Within GGA-PBEsol, Mg3ZnO4 [P-43m] (remark: without LO-TO splitting) is found to have a top zone-centre optical mode of 531 cm-1.